Simulation summary

r2SCAN run on RbWSbO6 in Ima2, 121Sb Mössbauer spectrum finished: isomer shift against InSb (Sb) = 8.84 mm/s, quadrupole coupling (Sb) = 2.67 mm/s, field gradient Vzz (Sb) = -6.09 ×10²¹ V/m², field gradient's asymmetry (Sb) = 0.31
r²SCAN+rVV10 run on Hf2SbSe6 in C2/m, 121Sb Mössbauer spectrum finished: isomer shift against InSb (Sb) = -3.46 mm/s, quadrupole coupling (Sb) = -2.43 mm/s, field gradient Vzz (Sb) = 5.55 ×10²¹ V/m², field gradient's asymmetry (Sb) = 0.15
r2SCAN run on B6Sb in R-3m, 121Sb Mössbauer spectrum finished: isomer shift against InSb (Sb) = 2.06 mm/s, quadrupole coupling (Sb) = -9.26 mm/s, field gradient Vzz (Sb) = 21.1 ×10²¹ V/m², field gradient's asymmetry (Sb) = 0.00
r²SCAN+rVV10 run on Ag7SbTe6 in R3, 121Sb Mössbauer spectrum finished: isomer shift against InSb (Sb) = -5.26 mm/s, quadrupole coupling (Sb) = -0.39 mm/s, field gradient Vzz (Sb) = 0.89 ×10²¹ V/m², field gradient's asymmetry (Sb) = 0.00
r²SCAN+rVV10 run on Rb2K2ZnSb2 in R-3m, 121Sb Mössbauer spectrum finished: isomer shift against InSb (Sb) = 0.77 mm/s, quadrupole coupling (Sb) = -4.86 mm/s, field gradient Vzz (Sb) = 11.1 ×10²¹ V/m², field gradient's asymmetry (Sb) = 0.00
r²SCAN+rVV10 run on indium antimonide (In3Sb) in Pmmm, 121Sb Mössbauer spectrum finished: isomer shift against InSb (Sb) = -2.88 mm/s, quadrupole coupling (Sb) = -6.70 mm/s, field gradient Vzz (Sb) = 15.3 ×10²¹ V/m², field gradient's asymmetry (Sb) = 0.19
r2SCAN run on Sr3Fe3SbSi2O14 in P321, 121Sb Mössbauer spectrum finished: isomer shift against InSb (Sb) = 8.10 mm/s, quadrupole coupling (Sb) = 1.26 mm/s, field gradient Vzz (Sb) = -2.88 ×10²¹ V/m², field gradient's asymmetry (Sb) = 0.07
r2SCAN run on Mn2Ti3Sb(PO4)6 in R3, 121Sb Mössbauer spectrum finished: isomer shift against InSb (Sb) = -10.15 mm/s, quadrupole coupling (Sb) = 1.65 mm/s, field gradient Vzz (Sb) = -3.77 ×10²¹ V/m², field gradient's asymmetry (Sb) = 0.00
r2SCAN run on calcium gallium antimonide (Ca4GaSb) in Pnma, 121Sb Mössbauer spectrum finished: isomer shift against InSb (Sb) = 1.44 mm/s, quadrupole coupling (Sb) = -3.06 mm/s, field gradient Vzz (Sb) = 6.98 ×10²¹ V/m², field gradient's asymmetry (Sb) = 0.47
r2SCAN run on MgNiRhSb in F-43m, 121Sb Mössbauer spectrum finished: isomer shift against InSb (Sb) = 3.49 mm/s, quadrupole coupling (Sb) = 0.00 mm/s
r²SCAN+rVV10 run on Ga4BiSb2Te in I-42m, 121Sb Mössbauer spectrum finished: isomer shift against InSb (Sb) = -0.04 mm/s, quadrupole coupling (Sb) = -0.59 mm/s, field gradient Vzz (Sb) = 1.34 ×10²¹ V/m², field gradient's asymmetry (Sb) = 0.00
r2SCAN run on Au4Sb in Imma, 121Sb Mössbauer spectrum finished: isomer shift against InSb (Sb) = -4.66 mm/s, quadrupole coupling (Sb) = 2.98 mm/s, field gradient Vzz (Sb) = -6.79 ×10²¹ V/m², field gradient's asymmetry (Sb) = 0.23
r²SCAN+rVV10 run on Cs3SbSe3 in P213, 121Sb Mössbauer spectrum finished: isomer shift against InSb (Sb) = -2.47 mm/s, quadrupole coupling (Sb) = 10.36 mm/s, field gradient Vzz (Sb) = -23.6 ×10²¹ V/m², field gradient's asymmetry (Sb) = 0.00
r²SCAN+rVV10 run on Fr2AgSbCl6 in Fm-3m, 121Sb Mössbauer spectrum finished: isomer shift against InSb (Sb) = -10.29 mm/s, quadrupole coupling (Sb) = 0.00 mm/s
r²SCAN+rVV10 run on Ag2SbSe3 in Cmc21, 121Sb Mössbauer spectrum finished: isomer shift against InSb (Sb) = -3.66 mm/s, quadrupole coupling (Sb) = 5.30 mm/s, field gradient Vzz (Sb) = -12.1 ×10²¹ V/m², field gradient's asymmetry (Sb) = 0.08
r2SCAN run on lithium bismuth antimonide (Li6BiSb) in R-3m, 121Sb Mössbauer spectrum finished: isomer shift against InSb (Sb) = 1.82 mm/s, quadrupole coupling (Sb) = 0.30 mm/s, field gradient Vzz (Sb) = -0.69 ×10²¹ V/m², field gradient's asymmetry (Sb) = 0.00
r2SCAN run on rhodium gallium antimonide (Rh5Ga2Sb) in Pbam, 121Sb Mössbauer spectrum finished: isomer shift against InSb (Sb) = 3.10 mm/s, quadrupole coupling (Sb) = -4.88 mm/s, field gradient Vzz (Sb) = 11.1 ×10²¹ V/m², field gradient's asymmetry (Sb) = 0.01
r2SCAN run on titanium aluminum antimonide (Ti6AlSb) in Amm2, 121Sb Mössbauer spectrum finished: isomer shift against InSb (Sb) = 2.83 mm/s, quadrupole coupling (Sb) = -1.46 mm/s, field gradient Vzz (Sb) = 3.32 ×10²¹ V/m², field gradient's asymmetry (Sb) = 0.72
r2SCAN run on Sr3AlSbO7 in I4mm, 121Sb Mössbauer spectrum finished: isomer shift against InSb (Sb) = 8.83 mm/s, quadrupole coupling (Sb) = 6.27 mm/s, field gradient Vzz (Sb) = -14.3 ×10²¹ V/m², field gradient's asymmetry (Sb) = 0.00
r2SCAN run on lanthanum rhodium antimonide (La2Rh2Sb) in P4/mbm, 121Sb Mössbauer spectrum finished: isomer shift against InSb (Sb) = 1.00 mm/s, quadrupole coupling (Sb) = 6.84 mm/s, field gradient Vzz (Sb) = -15.6 ×10²¹ V/m², field gradient's asymmetry (Sb) = 0.00
r2SCAN run on Nb5VSb2 in P-4m2, 121Sb Mössbauer spectrum finished: isomer shift against InSb (Sb) = 3.32 mm/s, quadrupole coupling (Sb) = -1.22 mm/s, field gradient Vzz (Sb) = 2.78 ×10²¹ V/m², field gradient's asymmetry (Sb) = 0.17
r2SCAN run on copper gold antimonide (Cu6Au5Sb) in Immm, 121Sb Mössbauer spectrum finished: isomer shift against InSb (Sb) = -0.67 mm/s, quadrupole coupling (Sb) = 2.93 mm/s, field gradient Vzz (Sb) = -6.68 ×10²¹ V/m², field gradient's asymmetry (Sb) = 0.60
r2SCAN run on titanium zinc antimonide (Ti8ZnSb2) in C2/m, 121Sb Mössbauer spectrum finished: isomer shift against InSb (Sb) = 1.92 mm/s, quadrupole coupling (Sb) = -2.68 mm/s, field gradient Vzz (Sb) = 6.11 ×10²¹ V/m², field gradient's asymmetry (Sb) = 0.27
r2SCAN run on Ba3YSb2O9 in P-3m1, 121Sb Mössbauer spectrum finished: isomer shift against InSb (Sb) = 2.87 mm/s, quadrupole coupling (Sb) = 2.44 mm/s, field gradient Vzz (Sb) = -5.56 ×10²¹ V/m², field gradient's asymmetry (Sb) = 0.00